DFT-r2SCAN run on Sc3Pd4Si4 [Immm] finished: ρλ product along the least favorable axis = 30.1 ×10⁻¹⁶ Ω m²
DFT-r2SCAN run on In₂Zn₂La [I4/mmm] finished: ρλ product along the least favorable axis = 28.8 ×10⁻¹⁶ Ω m²
r²SCAN+rVV10 run on NiCa₂ [C2/m] finished: ρλ product along the least favorable axis = 32.9 ×10⁻¹⁶ Ω m²
DFT-r2SCAN run on IrCrTi₂ [P4/mmm] finished: ρλ product along the least favorable axis = 19.0 ×10⁻¹⁶ Ω m², spin polarization of the current = -38 %
DFT-r2SCAN run on Ti₂Ge [Pnma] finished: ρλ product along the least favorable axis = 62.3 ×10⁻¹⁶ Ω m²
DFT-r2SCAN run on Sr2CaZn6 [P6/mmm] finished: ρλ product along the least favorable axis = 12.1 ×10⁻¹⁶ Ω m²
DFT-r2SCAN run on Au₄Pt₃La₂ [Fmmm] finished: ρλ product along the least favorable axis = 25.8 ×10⁻¹⁶ Ω m²
DFT-r2SCAN run on SrMgPt2Zn2 [P-3m1] finished: ρλ product along the least favorable axis = 26.8 ×10⁻¹⁶ Ω m²